{"formula": "GdCo2Si2", "sg": "I4/mmm, no. 139", "xc": "DFT (r2SCAN)", "colour CIELAB (L*)": 72, "colour CIELAB (a*)": 1, "colour CIELAB (b*)": 1, "colour CIELAB (C*)": 2}
{"formula": "CaNiGe2", "sg": "Cmcm, no. 63", "xc": "DFT (r2SCAN)", "colour CIELAB (L*)": 70, "colour CIELAB (a*)": 5, "colour CIELAB (b*)": 4, "colour CIELAB (C*)": 6}
{"formula": "Zr6PtSb2", "sg": "P-62m, no. 189", "xc": "DFT (r2SCAN)", "colour CIELAB (L*)": 79, "colour CIELAB (a*)": -2, "colour CIELAB (b*)": 6, "colour CIELAB (C*)": 6}
{"formula": "ScMgZn", "sg": "P6_3/mmc, no. 194", "xc": "DFT (r2SCAN)", "colour CIELAB (L*)": 75, "colour CIELAB (a*)": 2, "colour CIELAB (b*)": -2, "colour CIELAB (C*)": 3}
{"formula": "Pr3Pt3Sb4", "sg": "I-43d, no. 220", "xc": "DFT (r2SCAN)", "colour CIELAB (L*)": 71, "colour CIELAB (a*)": -5, "colour CIELAB (b*)": 0.00, "colour CIELAB (C*)": 5}
{"formula": "InSn2S3", "sg": "Immm, no. 71", "xc": "DFT (r2SCAN)", "colour CIELAB (L*)": 75, "colour CIELAB (a*)": -3, "colour CIELAB (b*)": 0.00, "colour CIELAB (C*)": 3}
{"formula": "NbMnRuZn", "sg": "F-43m", "xc": "DFT (r2SCAN)", "colour CIELAB (L*)": 80, "colour CIELAB (a*)": 2, "colour CIELAB (b*)": 1, "colour CIELAB (C*)": 3}
{"formula": "SrYMgIn", "sg": "F-43m", "xc": "DFT (r2SCAN)", "colour CIELAB (L*)": 80, "colour CIELAB (a*)": 1, "colour CIELAB (b*)": -1, "colour CIELAB (C*)": 1}
{"formula": "SrGaGe", "sg": "P3m1, no. 156", "xc": "DFT (r2SCAN)", "colour CIELAB (L*)": 72, "colour CIELAB (a*)": -6, "colour CIELAB (b*)": 5, "colour CIELAB (C*)": 7}
{"formula": "La6Ge2Te3S", "sg": "C2/m, no. 12", "xc": "r²SCAN+rVV10", "colour CIELAB (L*)": 61, "colour CIELAB (a*)": -1, "colour CIELAB (b*)": -2, "colour CIELAB (C*)": 2}
{"formula": "SrCaAl2", "sg": "Cmcm, no. 63", "xc": "DFT (r2SCAN)", "colour CIELAB (L*)": 82, "colour CIELAB (a*)": 0.00, "colour CIELAB (b*)": 18, "colour CIELAB (C*)": 18}
{"formula": "Pr3AlN", "sg": "Pm-3m, no. 221", "xc": "r²SCAN+rVV10", "colour CIELAB (L*)": 81, "colour CIELAB (a*)": -1, "colour CIELAB (b*)": 6, "colour CIELAB (C*)": 6}